Computed values

Crystal & Symmetry & Case & Method & Electronic DOS in a window of about ±0.4 eV centered on the Fermi energy [states/eV per atom] \\
\hline
LaY2In & I-4m2 & neutral La vacancy, 36-atom cell & r²SCAN & 1.135 \\